DFT results

Within r²SCAN, an O atom (bonded to 3 Ga; 3.47 Å from the defect) at interstitial H (charge -1; as a hydroxyl; nearest metals Ga at 2.4 Å, Ga at 2.5 Å, Ga at 2.6 Å, Ga at 2.6 Å and Ga at 2.9 Å) in a-GaZnO (Ga:Zn = 5:1) (remark: such values missed their lab check; a learned potential made the glass; metals trap two of the electrons; includes a lasting rearrangement of the glass) is found to have a nuclear quadrupole coupling constant C_Q of ¹⁷O of 5.72 MHz and an electric-field-gradient (EFG) asymmetry η of 0.29. A C atom (bonded to N and 2 C; one of 2 alike) of intact adsorbed benzotriazole on OH-terminated amorphous Al₂O₃ (7.2 OH nm⁻²) (coverage 0.90 per nm²) was studied in HSE06 ΔSCF on r2SCAN+rVV10 geometries (remark: not checked against measurements; one small patch, and a learned potential made the glass; the surface is metastable, as it has a lower form), where its core-level C 1s binding-energy shift (relative to C bonded to N and 2 C in gaseous benzotriazole, a mean over 2 such atoms) equals -0.13 eV. the reaction PtF6(g) + 1/2 B2H6(g) → Pt(s) + BF3(g) + 3 HF(g) was studied in ωB97M-V with measured sublimation enthalpies (remark: this method missed its lab check), where its heat of reaction at 298 K (ΔH) equals -14.66 eV. A surface Ta atom (bonded to 5 N, and to F of the adsorbate; 0.5 Å below the adsorbate-free surface's top heavy atom) beside reacted CF3 (split into CF2 (on Ta) and F (on Ta)) on clean cubic TaN(100) in a distorted geometry (coverage 0.65 per nm²) was studied in PBEsol ΔSCF on r2SCAN+rVV10 geometries (remark: its lab check passed, but had no case like this; the thin slab distorts; the surface is metastable, as it has a lower form; the slab is probably too thin, so it may be 0.4 eV off; its calibration, in a metal, may not carry over; other products may be lower), where its Ta 4f7/2 binding energy (referenced to the Fermi level, calibrated to one measured line) equals 24.11 eV.